Simulation summary

With r²SCAN, we obtain for a substitutional Ge impurity at the In site in WZ indium phosphide (1 in every 18 substituted) (remark: doubtful) a substitution energy E_sub of 1.51 eV.
Calculations on Si substituting for N in In3NP2 [P3m1] (1 in 4) with rev-vdW-DF2 yield a substitution energy E_sub of 0.34 eV.
Calculations on a substitutional In impurity at the Pb site (next to 4 S and 2 Te) in monoclinic Pb6S3SeTe2 [P2/m, No. 10] (1 in every 12 substituted) with MACE-MPA-0 (machine-learned potential) yield a substitution energy E_sub of 0.37 eV.
Calculations on a substitutional Ta impurity at the Ti site in C54 titanium disilicide (1 in every 12 substituted) with SevenNet-l3i5 (machine-learned potential) yield a substitution energy E_sub of 0.33 eV.
Calculations on a substitutional Se impurity at the S site (site 3 of 4) in trigonal WMo3S4Te4 [P3m1, No. 156] (1 in every 16 substituted) with r²SCAN+rVV10 yield a substitution energy E_sub of 0.30 eV.
Calculations on substitutional Pd in fcc silver (1 in every 27 substituted) with PBE yield a substitution energy E_sub of -0.16 eV.
With TPSS, we obtain for a substitutional Br impurity at the Cl site in a sheet of cadmium chloride (1 in every 24 substituted) (remark: doubtful: it includes the strain energy of another functional's geometry) a substitution energy E_sub of 0.25 eV.
With PBE, we obtain for a substitutional B impurity at the C site in trigonal TaNb2CN2 [P3m1, No. 156] (1 in every 4 substituted) a substitution energy E_sub of 1.33 eV.
Calculations on a substitutional N impurity at the C site in rhombohedral GeSiCSn [R3m, No. 160] (1 in every 7 substituted) with PBE yield a substitution energy E_sub of -0.44 eV.
With SevenNet-l3i5+D3(BJ) (machine-learned potential), we obtain for a substitutional As impurity at the Se site in a sheet of In2SeS (1 in every 8 substituted) a substitution energy E_sub of 1.35 eV.
With PET-OMAD-S (machine-learned potential), we obtain for a substitutional As impurity at the P site in tetragonal AlGa3P4 [P-42m, No. 111] ((001)-oriented, in-plane biaxial strain of +2.4%, 1 of 16 sites doped) a substitution energy E_sub of 0.18 eV.
Calculations on a substitutional Al impurity at the Pb site in tetragonal PbSiC2 [P-4m2, No. 115] (1 in every 8 substituted) with PET-OMat-S (machine-learned potential) yield a substitution energy E_sub of -2.98 eV.
With PBEsol, we obtain for a substitutional Cl impurity at the C site (next to 6 Ta) in cubic Ta3TiC4 [Pm-3m, No. 221] (1 in every 16 substituted) (remark: doubtful) a substitution energy E_sub of 3.27 eV.
Calculations on Ti substituting for Zr in HfZrO4 [P-4m2] (1 in 4) with SevenNet-0 (machine-learned potential) yield a substitution energy E_sub of 0.99 eV.
With r²SCAN+rVV10, we obtain for a substitutional Pb impurity at the Sb site in trigonal ScGe2SbTe5 [P3m1, No. 156] (1 in every 4 substituted) (remark: doubtful: it includes the strain energy of another functional's geometry) a substitution energy E_sub of -0.58 eV.
Calculations on Pd substituting for Al in B2 ScAl [Pm-3m] (1 in 16) with RPBE (remark: doubtful: it includes the strain energy of another functional's geometry) yield a substitution energy E_sub of -0.73 eV.
With MACE-MPA-0 (machine-learned potential), we obtain for Zn substituting for In in alpha′-Ag3In [Pm-3m] (1 in 8) a substitution energy E_sub of 0.10 eV.
With r²SCAN, we obtain for a substitutional Mg impurity at the Al site in trigonal InAlN2 [P3m1, No. 156] (1 in every 9 substituted) a substitution energy E_sub of 2.35 eV.
Calculations on a substitutional Cd impurity at the In site (site 3 of 3) in trigonal In3AlPAs3 [P3m1, No. 156] (1 in every 12 substituted) with PBEsol yield a substitution energy E_sub of 0.73 eV.
With PET-OMAD-S (machine-learned potential), we obtain for Si substituting for B (site 4 of 4) in AlB4N4P [R3m] (1 in 16) a substitution energy E_sub of 3.37 eV.
Calculations on a substitutional Sc impurity at the Mo site (next to 6 S) in hexagonal MoSSe [P-6m2, No. 187] (1 in every 8 substituted) with PET-OMat-S+D3(BJ) (machine-learned potential) yield a substitution energy E_sub of -0.38 eV.
With PET-MAD-S 1.6 (machine-learned potential), we obtain for a substitutional Si impurity at the Al site in orthorhombic Ga3AlAsP2Sb [Aem2, No. 39] (1 in every 4 substituted) a substitution energy E_sub of 1.53 eV.
Calculations on a substitutional As impurity at the Se site in B3 beryllium selenide (1 in every 27 substituted) with TPSS (remark: doubtful: it includes the strain energy of another functional's geometry) yield a substitution energy E_sub of 2.62 eV.
Calculations on a substitutional Al impurity at the Si site in rhombohedral Ge3Si3N8 [R3, No. 146] (1 in every 6 substituted) with SCAN (remark: doubtful: it includes the strain energy of another functional's geometry) yield a substitution energy E_sub of 0.79 eV.